Computed values

Compound  Case  Functional  Remark  Result
the gas-phase dissociative ionization e⁻ + TaCpCl4 → TaCpCl3⁺ + Cl + 2 e⁻  -  ωB97M-V//ωB97X-D3(BJ)  not checked against measurements  thermochemical threshold energy at 0 K 9.69 eV
the reaction CH3CCH3* → CH3CCH2* + H* on Si-terminated C54-TiSi2(111)  -  harmonic transition-state theory on RPBE//rev-vdW-DF2  -  log10 of the forward rate constant in s⁻¹ (200 °C) 8.0; log10 of the forward rate constant in s⁻¹ (300 °C) 8.8; log10 of the forward rate constant in s⁻¹ (400 °C) 9.4; log10 of the backward rate constant in s⁻¹ (300 °C, per site at unit coverages) 7.6
R-type BN homobilayer with Ab Bc stacking  biaxial strain of +1%, stacking sequence read from the bottom up, capital letters denote anions  HSE06 on r²SCAN+rVV10 geometries  not checked against measurements  valence band maximum relative to the vacuum above (at K) -6.547 eV; share of the valence band maximum on layer 1 from the bottom 100 %; share of the valence band maximum on layer 2 from the bottom 0.00 %; conduction band minimum relative to the vacuum above (at M) -0.787 eV; share of the conduction band minimum on layer 1 from the bottom 39 %; share of the conduction band minimum on layer 2 from the bottom 61 %
hydroxylated α-Al₂O₃(0001) (15.3 bridging OH/nm²)  N atom (in C8H24N4Ta; bonded to 2 C and Ta; accepting an H bond from O; one of 4 alike) of the adsorbed product of the step O-H* + Ta(NMe2)5 → O-Ta(NMe2)4* + HNMe2, coverage 0.73 × 10¹⁴ cm⁻²  r²SCAN+rVV10  the product may have lower forms  bond length N-C 1.46 Å; bond length N-Ta 2.13 Å; hydrogen-bond length from H to its acceptor (accepted from O) 1.80 Å; height above the adsorbate-free surface's top heavy atom 2.6 Å
reaction AlCpI* → Al(Cp)* + I* on Al/Sc-terminated Al3Sc(111)  -  harmonic transition-state theory on r²SCAN+rVV10//rev-vdW-DF2  the same calculation in rev-vdW-DF2 missed its lab check on barriers  log10 of the forward rate constant in s⁻¹ (200 °C) 11.7; log10 of the forward rate constant in s⁻¹ (300 °C) 11.8; log10 of the forward rate constant in s⁻¹ (400 °C) 11.9; log10 of the backward rate constant in s⁻¹ (300 °C, per site at unit coverages) 9.2
cleavage of the TaHF–F bond in gas-phase TaHF₂  -  PBE0-D3(BJ)//ωB97X-D3(BJ)  not checked against measurements; a ground state's spin is unsure  bond dissociation energy at 0 K 6.79 eV
(101) surface of α-cristobalite SiO₂ with a single-silanol density of 4.9 nm⁻²  C atom (in C9H17N2O3Zr; bonded to 2 H, N and O) of the adsorbed product of the step O-Zr(C5H5)(NMe2)2* + O3 → O-Zr(C5H5)(NMe2)(NMeCH2-OOOH)* (earlier: ZrCp(NMe2)3 binds at O-H and loses NMe2 as HNMe2), coverage 0.61 × 10¹⁴ cm⁻²  PBEsol ΔSCF on r²SCAN+rVV10 geometries  its lab check passed, but had no case like this; the product may have lower forms  core-level C 1s binding energy (from the vacuum level of the adsorbate-free surface, calibrated to one measured line) 292.53 eV
a-HfO₂ (6.7 OH/nm²)  reaction MoO2Cl2 → MoO2Cl* + Cl* at a full inhibitor layer of 3-hexyne (bound by hexyne + H* → C6H11*; 2.5 per nm²), simulation cell cross-section 1.19 nm²  rev-vdW-DF2//r²SCAN+rVV10  not checked against measurements; one patch of a glass that a learned potential made  reaction energy (from the separated reactants to the adsorbed products) -0.48 eV
amorphous In-Ga-O with In:Ga = 1:1  O atom (bonded to 2 In and 2 Ga at 1.86 to 2.53 Å), quenched sample no. 4, free of defects  r²SCAN with semicore states  such values missed their lab check; a learned potential made the glass  quadrupole coupling C_Q of ¹⁷O 4.00 MHz
amorphous InGaZnO4 (cooled at 3 K/ps)  O atom (bonded to 2 Ga and 1 Zn; 2.48 Å from the defect) at an O vacancy holding one H (charge -1; as H on metal; the missing O was bonded to 3 Ga; nearest metals Ga at 1.9 Å, Ga at 2.4 Å, Ga at 2.5 Å, Ga at 2.7 Å and Zn at 3.4 Å)  r2SCAN  not checked against measurements; a learned potential made the glass; it may ionize in a larger cell; metals trap two of the electrons, and in HSE06 such forms are almost never as stable as charge +1; without the cell's charged background, about 0.2 eV higher per unit of positive charge; with the core hole its sign may differ  initial-state O 1s binding-energy shift (relative to its element's mean in the defect-free film) 0.05 eV; initial-state O 1s binding-energy shift (relative to the same atom without the defect) -0.19 eV
gaseous ScCp2⁻  triplet, anion of: bis(cyclopentadienyl)scandium  ωB97X-D3(BJ)  a ground state's spin is unsure; more diffuse functions might bind the anion more; the ion is at best metastable  Hirshfeld charge on the Sc atom -0.07 e; Hirshfeld charge on each cyclopentadienyl ligand -0.46 e; Hirshfeld spin population on the Sc atom 1.44; Hirshfeld spin population on each cyclopentadienyl ligand 0.28
isolated neutral F–Cu diatomic system  lowest electronic state found, relative to the separated-atom limit  scalar-relativistic MP2  not checked against measurements  interaction energy (0.45 Å apart) 690.0 eV; interaction energy (0.5 Å apart) 492.1 eV; interaction energy (0.6 Å apart) 266.5 eV; interaction energy (0.7 Å apart) 153.7 eV; interaction energy (0.8 Å apart) 91.42 eV; interaction energy (0.9 Å apart) 53.74 eV
pseudomorphic Os on Zn(0001)  2 monolayers  r²SCAN+rVV10  -  work function 5.31 eV; shortest distance from the first layer to substrate Zn 2.75 Å; Bader charge per atom of the first layer -0.08 e; magnitude of the top layer's Hirshfeld spin moment per atom 0.00 μB; top layer's d-band centre relative to the Fermi level -2.08 eV
a shorted capacitor of polar (Pca21) Hf0.5Zr0.5O2 (001) between Ir(110) electrodes  8 cation planes thick, ordered alloy, fcc Ir strained to fit the film, abrupt single-domain model, polarization counted from cubic fluorite, polarized from bottom to top, with one O moved from the film's outermost layer into the electrode at the top interface, one per 79 Å², neutral cell  PBEsol with a finer k-mesh on r²SCAN+rVV10 geometries  not checked against measurements; an electrode reconstructed; the defect is spread over several sites; an unfinished lab check has two electrodes in the wrong order  energy to move that O into the electrode 4.96 eV
Ru(acac)3* + O* → Ru(CH₃C(O)CHC(CH₂)O)(acac)2* + OH* on Ru(0001)  acac: acetylacetonate  optB88-vdW//rev-vdW-DF2  this method puts whole depositions too far uphill; an adsorbed state has a lower form, perhaps behind a barrier; close to its periodic image, so may depend on the cell's size  reaction energy (each species adsorbed separately) -0.96 eV
gaseous Ru(dmpd)2  name: bis(2,4-dimethylpentadienyl)ruthenium  ωB97M-V//ωB97X-D3(BJ)  the ion is at best metastable  Ru 4d share of the extra electron's orbital in the rearranged anion 50 %; C 2p share of the extra electron's orbital in the rearranged anion 35 %; Ru 5s share of the extra electron's orbital in the rearranged anion 8 %; root-mean-square radius of the extra electron's orbital in the rearranged anion 1.9 Å